First-principles data

With HSE, we obtain for CaLuCuSe3 in Cmcm a calculated minimum direct band gap of 2.17 eV and a calculated electronic band gap Eg with SOC included of 1.83 eV.
With r²SCAN, we obtain for Sr2LaNbO6 in P2_1/c a calculated minimum direct band gap of 3.90 eV.